Relaxed structures from a DFT study of Mn substituting for Al at the coincidence interface of RuAl(110) with Si-terminated 3C-SiC(111)

They can include metastable forms and reference structures, such as a clean host or a free molecule. Learned potentials proposed many of the starting structures, and made any amorphous part.

A periodic cell (Al77C80MnRu78Si80, net moment 2.1 μB), relaxed in r2SCAN with the first 66 atoms held:
316
Lattice="-8.9482 8.4365 0 -5.9655 -12.6547 0 -0.5415 -0.1772 22.9711" pbc="T T T"
Si -8.289 -10.577 20.204
Si -5.266 -9.76 20.234
Si -10.53 -8.459 20.198
Si -4.512 -6.818 20.2
Si -12.781 -6.377 20.186
Si -9.772 -5.571 20.23
Si -6.78 -4.674 20.187
Si -14.988 -4.277 20.176
Si -3.815 -3.89 20.176
Si -11.979 -3.455 20.225
Si -9.026 -2.583 20.207
Si -6.049 -1.75 20.206
Si -3.044 -0.958 20.249
Si -11.249 -0.465 20.199
Si -8.294 0.38 20.213
Si -5.274 1.254 20.211
Si -10.504 2.497 20.154
Si -7.533 3.328 20.23
Si -9.776 5.386 20.202
Si -7.515 -7.658 20.253
C -7.003 -9.369 20.807
C -9.242 -7.257 20.842
C -3.278 -5.556 20.793
C -11.516 -5.171 20.834
C -8.513 -4.281 20.769
C -5.529 -3.414 20.829
C -2.553 -2.675 20.818
C -10.742 -2.168 20.755
C -12.961 -0.067 20.777
C -10.011 0.809 20.804
C -7.011 1.589 20.839
C -9.258 3.713 20.79
C -6.299 4.602 20.774
C -8.579 6.693 20.828
C -6.235 -6.356 20.936
C -13.73 -3.068 20.883
C -7.768 -1.312 20.882
C -4.812 -0.457 20.858
C -1.851 0.372 20.894
C -4.04 2.533 20.858
Ru -6.372 -0.106 22.499
Ru -6.388 -4.475 22.636
Ru -15.377 -4.432 22.608
Ru -3.488 -0.151 22.619
Ru -9.481 -8.559 22.699
Ru -6.478 -8.618 22.744
Ru -3.326 -4.41 22.695
Ru -9.369 -4.341 22.678
Ru -9.439 -0.077 22.74
Al -11.008 1.851 22.734
Al -10.937 -6.439 22.801
Ru -12.351 -4.352 22.76
Al -4.968 -2.362 22.795
Al -2.024 -2.256 22.817
Al -10.909 -2.214 22.808
Al -7.884 -2.237 22.832
Al -7.847 1.945 22.787
Ru -6.439 4.141 22.818
Al -7.944 6.161 22.79
Al -7.885 -10.7 22.891
Al -7.975 -6.51 22.857
Al -4.991 -6.472 22.894
Al -13.923 -2.303 22.874
Ru -12.575 -0.149 22.872
Al -4.851 2.02 22.853
Ru -9.382 3.953 22.886
Al -7.368 -4.181 1.831
Al -4.388 -4.201 1.838
Ru -5.878 -2.081 1.837
Ru -8.899 2.184 1.819
Ru -8.884 6.322 1.837
Ru -5.902 -10.544 1.91
Al -10.319 -8.409 1.906
Al -7.413 -8.407 1.864
Ru -11.857 -6.303 1.899
Ru -8.897 -6.268 1.89
Ru -5.916 -6.301 1.931
Al -13.357 -4.201 1.901
Al -10.401 -4.167 1.91
Ru -11.871 -2.056 1.889
Ru -8.868 -2.082 1.86
Ru -2.932 -2.061 1.863
Al -10.329 0.022 1.908
Al -7.374 0.03 1.864
Al -4.419 0.022 1.853
Al -1.395 0.002 1.888
Ru -11.868 2.106 1.901
Ru -5.877 2.129 1.853
Ru -2.89 2.099 1.901
Al -4.475 -8.418 1.987
Al -10.453 4.257 1.955
Al -7.349 4.251 1.992
Al -7.368 -10.539 4.033
Ru -8.86 -8.419 3.988
Ru -5.921 -8.42 4.024
Al -10.372 -6.303 4.012
Al -7.395 -6.295 4.014
Al -4.404 -6.307 4.038
Ru -14.842 -4.211 3.998
Ru -11.876 -4.197 4
Ru -8.873 -4.181 3.969
Ru -5.887 -4.183 3.963
Ru -2.943 -4.192 4.006
Al -13.357 -2.082 4.036
Al -10.377 -2.074 3.996
Al -7.381 -2.073 3.985
Al -4.396 -2.076 4.005
Al -1.423 -2.093 4.001
Ru -11.861 0.032 4.019
Ru -8.876 0.044 3.983
Ru -5.893 0.03 3.966
Ru -2.904 0.012 3.987
Al -10.38 2.138 3.996
Al -7.409 2.138 3.974
Al -4.388 2.125 3.988
Ru -8.9 4.235 4.007
Ru -5.877 4.229 4.001
Al -7.403 6.338 3.998
Al -10.362 -8.414 6.072
Al -7.378 -8.424 6.112
Al -4.409 -8.402 6.12
Ru -11.883 -6.301 6.108
Ru -8.863 -6.3 6.105
Ru -5.9 -6.304 6.144
Al -13.371 -4.191 6.109
Al -10.368 -4.19 6.056
Al -7.385 -4.181 6.054
Al -4.401 -4.196 6.114
Ru -11.862 -2.069 6.145
Ru -8.897 -2.069 6.097
Ru -5.883 -2.085 6.105
Al -10.373 0.039 6.108
Al -7.391 0.032 6.081
Al -4.392 0.014 6.069
Al -1.417 0.016 6.117
Ru -8.889 2.148 6.144
Ru -5.919 2.131 6.085
Ru -2.906 2.111 6.106
Al -10.382 4.244 6.119
Al -7.4 4.238 6.072
Ru -5.888 -10.525 6.166
Ru -2.893 -2.092 6.153
Ru -11.849 2.15 6.152
Ru -8.888 6.339 6.152
Ru -8.887 -4.193 8.137
Al -7.403 -2.082 8.122
Al -4.436 2.132 8.104
Ru -5.925 4.259 8.149
Al -7.392 -10.542 8.241
Ru -8.878 -8.425 8.165
Al -10.346 -6.298 8.153
Ru -14.853 -4.223 8.248
Ru -11.843 -4.191 8.17
Ru -5.928 -4.237 8.193
Al -10.39 -2.055 8.24
Al -4.376 -2.143 8.239
Ru -5.865 0.013 8.156
Ru -2.936 -0.024 8.243
Ru -11.866 0.091 8.249
Ru -8.87 0.064 8.204
Mn -7.356 2.123 8.214
Ru -8.855 4.256 8.231
Ru -5.894 -8.379 8.256
Al -7.413 -6.324 8.275
Al -4.415 -6.293 8.292
Ru -2.892 -4.193 8.277
Al -13.322 -2.066 8.283
Al -1.42 -2.085 8.348
Al -10.347 2.152 8.325
Al -7.398 6.378 8.285
Al -10.4 -8.408 10.104
Al -7.437 -8.501 10.194
Al -7.509 -4.206 10.179
Al -4.512 -4.203 10.159
Al -13.243 -4.116 10.189
Al -10.306 -4.08 10.196
Ru -5.983 -2.103 10.247
Al -10.389 0.082 10.24
Al -7.279 0.064 10.186
Al -10.247 4.212 10.23
Al -7.346 4.253 10.201
Al -4.421 -8.432 10.285
Ru -11.811 -6.301 10.342
Ru -8.819 -2.044 10.291
Al -4.436 -0.127 10.284
Al -1.486 0.051 10.259
Ru -5.722 2.1 10.322
Ru -3.003 2.105 10.332
Ru -5.88 -10.539 10.368
Ru -9.042 -6.296 10.373
Ru -11.805 -2.051 10.456
Ru -8.767 2.08 10.53
Ru -11.963 2.221 10.653
Ru -6.078 -6.291 10.821
Ru -8.818 6.544 10.782
Ru -2.892 -2.299 10.851
Si -10.404 2.406 12.536
Si -8.303 -10.541 12.599
Si -5.367 -9.772 12.587
Si -4.509 -6.831 12.608
Si -12.739 -6.389 12.552
Si -9.755 -5.513 12.577
Si -15.011 -4.2 12.624
Si -3.856 -3.784 12.649
Si -12.002 -3.3 12.616
Si -9.046 -2.54 12.622
Si -6.076 -1.658 12.572
Si -11.322 -0.585 12.637
Si -5.36 1.325 12.624
Si -7.624 3.242 12.61
Si -10.574 -8.51 12.668
Si -7.593 -7.583 12.651
Si -6.791 -4.632 12.675
Si -3.125 -0.778 12.704
Si -8.34 0.482 12.653
Si -9.813 5.432 12.668
C -3.283 -5.51 13.134
C -6.287 -6.354 13.202
C -11.515 -5.066 13.194
C -2.591 -2.522 13.215
C -6.353 4.569 13.246
C -8.527 6.715 13.174
C -7.076 -9.279 13.285
C -9.322 -7.215 13.282
C -8.528 -4.243 13.282
C -5.56 -3.372 13.286
C -13.756 -2.992 13.306
C -7.798 -1.251 13.265
C -4.848 -0.39 13.288
C -13.045 -0.078 13.276
C -1.825 0.42 13.288
C -10.083 0.741 13.31
C -4.066 2.504 13.349
C -9.324 3.759 13.302
C -10.735 -2.174 13.405
C -7.066 1.648 13.384
Si -3.302 -5.542 15.106
Si -11.522 -5.094 15.122
Si -6.322 4.588 15.148
Si -8.542 6.703 15.133
Si -7.064 -9.3 15.171
Si -9.297 -7.212 15.178
Si -6.29 -6.372 15.153
Si -8.538 -4.249 15.167
Si -5.563 -3.394 15.165
Si -13.764 -2.99 15.175
Si -2.6 -2.551 15.162
Si -10.764 -2.158 15.23
Si -7.8 -1.28 15.164
Si -4.831 -0.421 15.174
Si -13.027 -0.06 15.161
Si -1.831 0.405 15.177
Si -10.047 0.775 15.178
Si -7.056 1.655 15.219
Si -4.064 2.504 15.21
Si -9.305 3.752 15.169
C -5.039 -5.108 15.734
C -6.55 -10.997 15.798
C -8.78 -8.888 15.83
C -5.802 -8.056 15.793
C -11.038 -6.789 15.767
C -8.026 -5.953 15.774
C -13.267 -4.696 15.761
C -10.27 -3.863 15.818
C -7.288 -2.984 15.791
C -4.316 -2.129 15.782
C -12.514 -1.74 15.813
C -1.331 -1.31 15.76
C -9.52 -0.892 15.831
C -6.55 -0.036 15.832
C -3.559 0.804 15.823
C -11.783 1.217 15.768
C -8.807 2.061 15.802
C -5.804 2.919 15.821
C -11.046 4.183 15.75
C -8.053 5.016 15.772
Si -6.546 -10.999 17.685
Si -8.778 -8.887 17.712
Si -5.792 -8.066 17.698
Si -11.031 -6.794 17.671
Si -8.026 -5.959 17.685
Si -5.044 -5.117 17.651
Si -13.26 -4.692 17.665
Si -10.271 -3.856 17.704
Si -7.288 -2.992 17.681
Si -4.312 -2.149 17.683
Si -12.505 -1.738 17.696
Si -1.33 -1.322 17.68
Si -9.521 -0.887 17.697
Si -6.545 -0.034 17.708
Si -3.56 0.803 17.706
Si -11.77 1.21 17.665
Si -8.786 2.057 17.683
Si -5.798 2.923 17.694
Si -11.035 4.169 17.659
Si -8.044 5.004 17.675
C -8.277 -10.594 18.323
C -5.286 -9.768 18.321
C -10.516 -8.472 18.302
C -7.511 -7.633 18.34
C -4.55 -6.797 18.3
C -12.775 -6.379 18.291
C -9.768 -5.552 18.318
C -6.771 -4.696 18.286
C -15.005 -4.266 18.29
C -3.816 -3.847 18.276
C -12.016 -3.443 18.312
C -9.009 -2.583 18.314
C -6.038 -1.731 18.32
C -3.064 -0.899 18.336
C -11.255 -0.472 18.292
C -8.277 0.37 18.324
C -5.286 1.231 18.327
C -10.525 2.475 18.271
C -7.534 3.31 18.312
C -9.78 5.422 18.288

A periodic cell (Al77C80MnRu78Si80, net moment 2.3 μB), relaxed in r2SCAN with the first 66 atoms held:
316
Lattice="-8.9482 8.4365 0 -5.9655 -12.6547 0 -0.5415 -0.1772 22.9711" pbc="T T T"
Si -8.289 -10.577 20.204
Si -5.266 -9.76 20.234
Si -10.53 -8.459 20.198
Si -4.512 -6.818 20.2
Si -12.781 -6.377 20.186
Si -9.772 -5.571 20.23
Si -6.78 -4.674 20.187
Si -14.988 -4.277 20.176
Si -3.815 -3.89 20.176
Si -11.979 -3.455 20.225
Si -9.026 -2.583 20.207
Si -6.049 -1.75 20.206
Si -3.044 -0.958 20.249
Si -11.249 -0.465 20.199
Si -8.294 0.38 20.213
Si -5.274 1.254 20.211
Si -10.504 2.497 20.154
Si -7.533 3.328 20.23
Si -9.776 5.386 20.202
Si -7.515 -7.658 20.253
C -7.003 -9.369 20.807
C -9.242 -7.257 20.842
C -3.278 -5.556 20.793
C -11.516 -5.171 20.834
C -8.513 -4.281 20.769
C -5.529 -3.414 20.829
C -2.553 -2.675 20.818
C -10.742 -2.168 20.755
C -12.961 -0.067 20.777
C -10.011 0.809 20.804
C -7.011 1.589 20.839
C -9.258 3.713 20.79
C -6.299 4.602 20.774
C -8.579 6.693 20.828
C -6.235 -6.356 20.936
C -13.73 -3.068 20.883
C -7.768 -1.312 20.882
C -4.812 -0.457 20.858
C -1.851 0.372 20.894
C -4.04 2.533 20.858
Ru -6.372 -0.106 22.499
Ru -6.388 -4.475 22.636
Ru -15.377 -4.432 22.608
Ru -3.488 -0.151 22.619
Ru -9.481 -8.559 22.699
Ru -6.478 -8.618 22.744
Ru -3.326 -4.41 22.695
Ru -9.369 -4.341 22.678
Ru -9.439 -0.077 22.74
Al -11.008 1.851 22.734
Al -10.937 -6.439 22.801
Ru -12.351 -4.352 22.76
Al -4.968 -2.362 22.795
Al -2.024 -2.256 22.817
Al -10.909 -2.214 22.808
Al -7.884 -2.237 22.832
Al -7.847 1.945 22.787
Ru -6.439 4.141 22.818
Al -7.944 6.161 22.79
Al -7.885 -10.7 22.891
Al -7.975 -6.51 22.857
Al -4.991 -6.472 22.894
Al -13.923 -2.303 22.874
Ru -12.575 -0.149 22.872
Al -4.851 2.02 22.853
Ru -9.382 3.953 22.886
Al -7.369 -4.182 1.832
Al -4.389 -4.201 1.84
Ru -5.88 -2.084 1.837
Ru -8.898 2.185 1.819
Ru -8.884 6.325 1.835
Ru -5.904 -10.542 1.911
Al -10.32 -8.409 1.906
Al -7.413 -8.407 1.864
Ru -11.859 -6.3 1.898
Ru -8.899 -6.268 1.887
Ru -5.916 -6.301 1.931
Al -13.359 -4.198 1.901
Al -10.403 -4.167 1.912
Ru -11.871 -2.055 1.889
Ru -8.868 -2.083 1.859
Ru -2.932 -2.062 1.865
Al -10.331 0.024 1.907
Al -7.375 0.03 1.861
Al -4.421 0.021 1.851
Al -1.396 0.003 1.888
Ru -11.866 2.108 1.905
Ru -5.878 2.13 1.855
Ru -2.894 2.099 1.905
Al -4.475 -8.418 1.989
Al -10.454 4.258 1.955
Al -7.35 4.252 1.989
Al -7.367 -10.536 4.033
Ru -8.864 -8.422 3.989
Ru -5.923 -8.412 4.028
Al -10.369 -6.3 4.011
Al -7.408 -6.294 4.002
Al -4.405 -6.306 4.041
Ru -14.844 -4.207 3.997
Ru -11.878 -4.194 4.001
Ru -8.876 -4.178 3.969
Ru -5.889 -4.191 3.966
Ru -2.942 -4.197 4.01
Al -13.358 -2.078 4.034
Al -10.383 -2.071 3.993
Al -7.38 -2.075 3.981
Al -4.397 -2.08 4.003
Al -1.427 -2.089 4.001
Ru -11.861 0.043 4.023
Ru -8.875 0.04 3.978
Ru -5.896 0.025 3.96
Ru -2.909 0.016 3.987
Al -10.363 2.14 4.005
Al -7.413 2.141 3.98
Al -4.405 2.128 4.003
Ru -8.901 4.245 4.001
Ru -5.88 4.24 3.998
Al -7.405 6.342 3.996
Al -7.388 -4.182 6.049
Al -10.365 -8.412 6.076
Al -7.381 -8.423 6.11
Al -4.411 -8.406 6.121
Ru -11.884 -6.295 6.101
Ru -8.855 -6.3 6.107
Al -13.373 -4.185 6.109
Al -10.368 -4.191 6.056
Al -4.408 -4.189 6.114
Ru -11.862 -2.067 6.146
Ru -8.897 -2.072 6.087
Ru -5.888 -2.088 6.099
Al -10.375 0.042 6.103
Al -7.395 0.033 6.077
Al -4.399 0.016 6.07
Al -1.416 0.016 6.116
Ru -5.922 2.133 6.081
Ru -2.903 2.111 6.106
Ru -8.904 2.152 6.144
Al -10.382 4.246 6.115
Al -7.403 4.241 6.068
Ru -8.887 6.345 6.147
Ru -5.889 -10.521 6.17
Ru -5.892 -6.305 6.165
Ru -2.896 -2.09 6.158
Ru -11.88 2.155 6.193
Al -10.353 -6.311 8.15
Ru -8.883 -4.197 8.136
Al -7.416 -2.066 8.126
Al -4.438 2.129 8.103
Al -7.41 -10.558 8.243
Ru -8.871 -8.432 8.167
Ru -5.892 -8.391 8.25
Ru -14.849 -4.218 8.249
Ru -11.838 -4.191 8.17
Ru -5.936 -4.227 8.182
Al -10.371 -2.056 8.236
Al -4.398 -2.123 8.235
Ru -5.869 0.006 8.153
Ru -2.932 -0.025 8.243
Ru -11.874 0.088 8.245
Ru -8.888 0.061 8.199
Al -7.37 2.138 8.237
Ru -8.866 4.273 8.236
Ru -5.928 4.265 8.153
Al -7.407 -6.328 8.287
Mn -4.432 -6.294 8.297
Ru -2.9 -4.177 8.266
Al -13.315 -2.071 8.28
Al -1.406 -2.076 8.347
Al -10.366 2.162 8.337
Al -7.394 6.382 8.286
Al -10.404 -8.408 10.101
Al -4.514 -4.209 10.149
Al -7.439 -8.502 10.198
Al -7.513 -4.204 10.18
Al -13.241 -4.114 10.19
Al -10.304 -4.078 10.195
Al -10.39 0.086 10.239
Al -7.286 0.054 10.184
Al -10.252 4.221 10.228
Al -7.348 4.271 10.205
Al -4.421 -8.417 10.283
Ru -11.806 -6.295 10.349
Ru -5.986 -2.114 10.253
Ru -8.826 -2.043 10.297
Al -4.447 -0.134 10.28
Al -1.486 0.054 10.261
Ru -5.723 2.096 10.326
Ru -3.009 2.101 10.341
Ru -5.879 -10.531 10.358
Ru -9.043 -6.298 10.373
Ru -11.806 -2.047 10.452
Ru -8.766 2.088 10.536
Ru -11.958 2.234 10.651
Ru -6.076 -6.287 10.818
Ru -8.817 6.549 10.785
Ru -2.894 -2.299 10.852
Si -10.397 2.403 12.534
Si -8.297 -10.541 12.6
Si -5.363 -9.773 12.583
Si -4.505 -6.832 12.606
Si -12.736 -6.389 12.556
Si -9.75 -5.512 12.578
Si -15.008 -4.202 12.625
Si -3.853 -3.784 12.646
Si -11.998 -3.299 12.615
Si -9.041 -2.541 12.624
Si -6.072 -1.659 12.574
Si -11.317 -0.587 12.637
Si -5.355 1.324 12.623
Si -7.614 3.243 12.613
Si -10.569 -8.502 12.669
Si -7.591 -7.582 12.652
Si -6.786 -4.632 12.675
Si -3.122 -0.779 12.704
Si -8.334 0.477 12.655
Si -9.811 5.431 12.668
C -3.278 -5.511 13.129
C -6.284 -6.355 13.201
C -11.512 -5.066 13.194
C -2.588 -2.523 13.214
C -6.349 4.57 13.249
C -8.524 6.714 13.175
C -7.071 -9.279 13.284
C -9.318 -7.212 13.287
C -8.523 -4.243 13.284
C -5.555 -3.373 13.287
C -13.753 -2.993 13.305
C -7.794 -1.253 13.269
C -4.843 -0.391 13.289
C -13.042 -0.079 13.273
C -1.822 0.419 13.288
C -10.078 0.738 13.309
C -4.063 2.506 13.343
C -9.319 3.758 13.299
C -10.732 -2.175 13.405
C -7.061 1.647 13.384
Si -3.298 -5.542 15.103
Si -11.519 -5.095 15.122
Si -6.319 4.588 15.149
Si -8.54 6.702 15.134
Si -7.06 -9.3 15.171
Si -9.294 -7.212 15.18
Si -6.287 -6.372 15.152
Si -8.534 -4.249 15.168
Si -5.56 -3.395 15.166
Si -13.762 -2.99 15.174
Si -2.598 -2.551 15.161
Si -10.761 -2.159 15.23
Si -7.797 -1.28 15.166
Si -4.829 -0.421 15.175
Si -13.024 -0.061 15.159
Si -1.829 0.405 15.178
Si -10.044 0.774 15.178
Si -7.053 1.654 15.218
Si -4.061 2.504 15.208
Si -9.302 3.75 15.168
C -5.036 -5.109 15.733
C -11.043 4.182 15.748
C -6.548 -10.997 15.797
C -8.778 -8.889 15.829
C -5.799 -8.056 15.792
C -11.036 -6.788 15.768
C -8.022 -5.952 15.776
C -13.265 -4.696 15.761
C -10.268 -3.863 15.818
C -7.285 -2.985 15.792
C -4.314 -2.129 15.783
C -12.512 -1.741 15.813
C -1.329 -1.31 15.76
C -9.517 -0.892 15.831
C -6.547 -0.036 15.833
C -3.557 0.805 15.822
C -11.78 1.216 15.767
C -8.804 2.061 15.801
C -5.802 2.919 15.82
C -8.051 5.015 15.772
Si -6.545 -10.999 17.685
Si -8.777 -8.887 17.712
Si -5.791 -8.066 17.697
Si -11.03 -6.794 17.672
Si -8.024 -5.959 17.686
Si -5.042 -5.118 17.651
Si -13.259 -4.692 17.665
Si -10.269 -3.856 17.704
Si -7.286 -2.992 17.681
Si -4.31 -2.149 17.683
Si -12.504 -1.738 17.695
Si -1.329 -1.322 17.68
Si -9.52 -0.887 17.697
Si -6.544 -0.034 17.709
Si -3.558 0.804 17.706
Si -11.769 1.21 17.664
Si -8.784 2.056 17.683
Si -5.796 2.923 17.694
Si -11.034 4.169 17.658
Si -8.043 5.004 17.676
C -8.276 -10.594 18.323
C -5.285 -9.768 18.321
C -10.515 -8.472 18.302
C -7.51 -7.633 18.34
C -4.549 -6.798 18.3
C -12.774 -6.379 18.291
C -9.767 -5.552 18.319
C -6.769 -4.696 18.286
C -15.004 -4.266 18.29
C -3.814 -3.848 18.276
C -12.015 -3.443 18.312
C -9.007 -2.583 18.314
C -6.037 -1.732 18.321
C -3.063 -0.899 18.335
C -11.254 -0.472 18.291
C -8.276 0.37 18.324
C -5.285 1.231 18.327
C -10.524 2.475 18.271
C -7.532 3.31 18.312
C -9.779 5.422 18.288
